First-principles data

BaMgGa in P4/nmm, on the lattice of BaMgSi
functional: DFT (PBEsol)
computed energy gap: 0.00 eV

Na2N2Cl in C2/m
functional: HSE12s
computed energy gap: 0.00 eV

Bi3AlSe6 in R3m
functional: rVV10
remark: without LO-TO splitting
highest phonon wavenumber at q = 0 (without LO–TO splitting): 278 1/cm

monoclinic CdHgC₄N₄Se₂S₂ in C2, No. 5
functional: r2SCAN meta-GGA
nearest-neighbor distance averaged over S atoms: 1.635 angstrom

tetragonal AlB₂N₂P in I4̄m2, No. 119, at 5 GPa
functional: DD-r2SCANH
computed energy gap: 2.21 eV

TiPtZn in Cmcm
functional: r2SCAN meta-GGA
volume per atom: 15.3 Å³ per atom

tetragonal IrPd₅As in P4/mmm, No. 123
functional: SevenNet-0 (machine-learned potential)
lowest zone-center optical phonon frequency (negative if imaginary): 65.68 1/cm

trigonal LaY₂NC₂ in P3̄m1, No. 164, -1% equibiaxial strain in (0001)
functional: AM05
computed energy gap: 0.00 eV

tetragonal AgAlGeSe₄ in I4̄, No. 82
functional: SCAN0
volume per atom: 25.0 Å³ per atom

orthorhombic Sc₆InN₇ in Immm, No. 71
functional: DFT (PBEsol)
enthalpy of formation: -1.73 eV atom⁻¹

orthorhombic Ca₂SnS₃ in Immm, No. 71
functional: rev-vdW-DF2
remark: doubtful: the cell's symmetry or starting geometry may have kept it from a lower structure
directionally averaged hole effective mass (harmonic mean): 0.317 m_0

rhombohedral YTi₃Al₈ in R3m, No. 160
functional: DFT (PBEsol)
near-Fermi-level density of states (DOS, window half-width ≈ 0.4 eV): 0.516 states/eV per atom
modulus of rigidity (Hill average): 84.16 GPa
Young's modulus (Voigt–Reuss–Hill average): 199.5 GPa
C11: 217.1 GPa
C12: 51.45 GPa
C13: 53.00 GPa

trigonal CsCu₃SSe in P3m1, No. 156
functional: PET-OMAD-S (machine-learned potential)
lowest zone-center optical phonon frequency (negative if imaginary): 55.46 1/cm

tetragonal Cu₂Co₂PtNi in P4/mmm, No. 123, +1% equibiaxial strain in (001)
functional: HSE06 hybrid DFT
computed energy gap: 0.00 eV

trigonal Ga₃AsSb₂ in P3m1, No. 156, at 8 GPa
functional: DFT-LDA
volume per atom: 23.4 Å³ per atom

hexagonal Y₂Ni₂Te in P6̄m2, No. 187
functional: RPA@r2SCAN
remark: doubtful: it includes the strain energy of another functional's geometry
enthalpy of formation: -0.86 eV atom⁻¹

tetragonal LuOs₂Si₂ in I4/mmm, No. 139
functional: DFT (PBEsol)
bulk modulus: 193 GPa

monoclinic Sc₄SnO₈ in C2/m, No. 12
functional: MACE-MPA-0 (machine-learned potential)
lowest zone-center optical phonon frequency (negative if imaginary): 105.7 1/cm

monoclinic RbKCaSnO₄ in P2/m, No. 10, +1.5% equibiaxial strain in (001)
functional: PET-OMat-S (machine-learned potential)
strain energy per atom: 3.921 meV per atom
mean biaxial stress (tension positive): 2.554 GPa

hexagonal Ni₃Ag₂Bi in P6̄m2, No. 187
functional: HISS
volume per atom: 16.7 Å³ per atom

cubic Ta₃Ni in Pm3̄n, No. 223
functional: r2SCAN meta-GGA
largest normal-mode wavenumber at the simulation cell's Brillouin-zone center: 273.6 1/cm

monoclinic B₃AsPSb in Cm, No. 8
functional: HSE06 hybrid DFT
computed energy gap: 1.27 eV

rhombohedral ScCd₂BiO₆ in R3, No. 146
functional: DFT-LDA
remark: doubtful: it includes the strain energy of another functional's geometry
enthalpy of formation: -1.94 eV atom⁻¹

orthorhombic Pt₃Ge₂ in Cmcm, No. 63
functional: r2SCAN-L
near-Fermi-level density of states (DOS, window half-width ≈ 0.4 eV): 0.381 states/eV per atom

AgHgPSe4 in Pc
functional: DFT (PBEsol)
volume per atom: 24.1 Å³ per atom

tetragonal In₂Al₃P₅ in I4̄m2, No. 119, at 3 GPa
functional: SCAN
volume per atom: 21.6 Å³ per atom

rhombohedral Sc₂PbSnO₆ in R3, No. 146
functional: SevenNet-l3i5 (machine-learned potential)
volume per atom: 13.4 Å³ per atom

orthorhombic YPdZn₂Al in Imm2, No. 44
functional: MACE-MPA-0 (machine-learned potential)
bulk modulus: 77 GPa

ScLa2Zn3 in P4/mmm
functional: DFT-LDA
volume per atom: 22.0 Å³ per atom

ZnSn2 in Fm-3m
functional: AM05
remark: doubtful: the k-mesh, or the interpolation on it, may be too coarse
near-Fermi-level density of states (DOS, window half-width ≈ 0.2 eV): 0.173 states/eV per atom
mean magnitude of the group velocity on the Fermi surface: 6.645 10⁵ m/s

trigonal NaScS₂O₈ in P3̄m1, No. 164
functional: SevenNet-0 (machine-learned potential)
volume per atom: 14.0 Å³ per atom

rhombohedral PdHgF₆ in R3̄, No. 148
functional: r2SCAN+rVV10
remark: doubtful
directionally averaged hole effective mass (harmonic mean): 2.726 m_0